DFT results

With DFT (LDA), we obtain for PbTiCSn in Pmm2 an atomic volume of 20.9 Å^3/atom. With DFT (PBEsol), we obtain for an isolated sheet of TiS2 (lattice fixed to that of TiSe2) a mean nearest-neighbor separation of 2.428 Å, a thickness t measured between outermost atomic centres of 2.757 Å and a mean S-site bond distance (CN = 3) of 2.428 Å. Calculations on InCuAg2 in P3m1 (-0.75% (0001) biaxial strain) with DFT (PBEsol) (remark: doubtful: the k-mesh, or the interpolation on it, may be too coarse) yield a near-Fermi-level density of states (DOS, window half-width ≈ 0.2 eV) of 0.302 states/eV per atom. Calculations on In6PAs4Sb in Pm (-2% (001) biaxial strain) with DFT (PBE) yield a strain energy Es of 7.903 meV/atom and a ⟨σ∥⟩ (tension positive) of -2.163 GPa. With DFT (PBEsol), we obtain for BaSrW2O8 in I-4 (+2.25% biaxial strain in the (001) plane) a strain energy Es of 4.986 meV/atom and a ⟨σ∥⟩ (tension positive) of 2.507 GPa. With DFT (r2SCAN), we obtain for HfZrTiO6 in Imm2 (remark: doubtful) a direction-averaged hole mass mh (harmonic mean) of 0.672 m0. Calculations on K3Cl2I in P-6m2 with HSE06@PBE yield a calculated direct band gap of 4.456 eV. With PET-OMat-S (machine-learned potential), we obtain for NbHfCN in P4/mmm a formation energy per atom of -1.06 eV per atom. With DFT (PBE), we obtain for BiSbTe3 in Cc (at 1.5 GPa) a longest center-to-vertex distance in the Bi coordination polyhedron of 3.569 Å and a volume change of -7.036 %. Calculations on Ni2CoFe2 in I4mm with DFT (PBEsol) (remark: doubtful) yield a near-Fermi-level density of states (DOS, window half-width ≈ 0.2 eV) of 0.968 states/eV per atom and a spin polarization near the Fermi level of -49.38 %. With WC, we obtain for hcp Sn in P63/mmc (at 3 GPa) a near-Fermi-level density of states (DOS, window half-width ≈ 0.2 eV) of 0.481 states/eV per atom. With DFT (PBE), we obtain for Pb3NiP4 in I-42m (-1% (100) biaxial strain) an atomic volume of 25.9 Å^3/atom.